DFT results

[r2SCAN] ErCr2Ga2 (space group I4/mmm): theoretical E_gap = 0.00 eV
[HSE06] MgSiO3 post-perovskite, +2.4% strain applied along the [100] axis: theoretical E_gap = 6.72 eV; vs lab value: unstrained MgSiO3 (enstatite, Pbca): band gap 8.8 eV (300 K, normal-incidence specular reflectance)
[TM] Sn2Ge2SeSTe2 (space group Pm), under 3 GPa (remark: doubtful: the gap is so narrow that the bands may be crossed or inverted): theoretical E_gap = 0.14 eV
[r2SCAN-L] Cs2PtTeO6 (space group P-3m1): theoretical E_gap = 2.79 eV
[HSE06] CsCl-type YSb: theoretical E_gap = 0.00 eV
[HSE06] Pt7In (space group Fm-3m), on the lattice of Hg7In: theoretical E_gap = 0.00 eV
[B1WC] BaScSnF (space group P4/nmm): theoretical E_gap = 1.11 eV
[r2SCAN] Au2AlInO4 (space group R-3m), with the lattice vectors of Au2AlGaO4: theoretical E_gap = 0.22 eV